Simulation summary

* Na26YNb7O32 (P1, No. 1): r2SCAN meta-GGA E_f -2.3 eV atom⁻¹
* Mg6SnSe8 (Fm-3m, No. 225): r2SCAN+rVV10 E_f -1.3 eV atom⁻¹
* ordered Mg0.5Zn0.5O (Pmmn, No. 59): r2SCAN meta-GGA E_f -2.2 eV atom⁻¹
* Zn2GaSbN4 (P-3m1, No. 164): r2SCAN+rVV10 E_f 0.0 eV atom⁻¹
* HgMn4In2Te4O24 (P-1, No. 2): r2SCAN+U E_f -1.5 eV atom⁻¹
* BaHfN2 (R-3m, No. 166): r2SCAN meta-GGA E_f -1.4 eV atom⁻¹
* NbVC (P3m1): r2SCAN meta-GGA E_f -0.5 eV atom⁻¹
* CrNb2Mo2O14 (Cm, No. 8): r2SCAN+rVV10 E_f -2.3 eV atom⁻¹
* Ni3Be2 (I4/mmm, No. 139): r2SCAN meta-GGA E_f -0.4 eV atom⁻¹
* CdZn3Sn4N8 (P-4m2, No. 115): r2SCAN+rVV10 E_f -0.1 eV atom⁻¹
* Ca8PtGe15O40 (C2): r2SCANh E_f -2.2 eV atom⁻¹
* TaHSe2 (R3m, No. 160): r2SCAN+rVV10 E_f -0.9 eV atom⁻¹
* Mg2Sn3Se7S (P2_13, No. 198): r2SCAN+rVV10 E_f -0.7 eV atom⁻¹
* CaGaAlTe4 (I-4, No. 82): r2SCAN+rVV10 E_f -0.8 eV atom⁻¹
* Ba4Pb3TiO12 (Im-3m, No. 229): HSE06 hybrid DFT E_f -2.0 eV atom⁻¹
* Y3ScO4(O2)2 (C2/m, No. 12): r2SCAN+rVV10 E_f -3.2 eV atom⁻¹
* Be2PCl (I-42d, No. 122): r2SCAN meta-GGA E_f -0.7 eV atom⁻¹
* AuB6N4 (P-3, No. 147): r2SCAN meta-GGA E_f -0.9 eV atom⁻¹
* BaLaScOsSiO3 (P4/nmm): r2SCAN meta-GGA E_f -2.5 eV atom⁻¹
* TaPd2 (I4/mmm, No. 139): r2SCAN meta-GGA E_f -0.4 eV atom⁻¹
* Ba2Sr2Ni7GaV8O32 (P1, No. 1): r2SCAN+U E_f -2.3 eV atom⁻¹
* TiNbO4 (Pc, No. 7): SCAN E_f -3.1 eV atom⁻¹
* Ga2WN4 (R-3, No. 148), non-spin-polarized: r2SCAN meta-GGA E_f -0.5 eV atom⁻¹
* wurtz-stannite Li2CdSnS4: r2SCAN meta-GGA E_f -1.0 eV atom⁻¹